Simulation summary

With r²SCAN+rVV10, we obtain for LuHBr (R-3m) an enthalpy of formation of -1.36 eV atom⁻¹. With r²SCAN+rVV10, we obtain for NbO2(ClO2) (Pc) an enthalpy of formation of -1.53 eV atom⁻¹.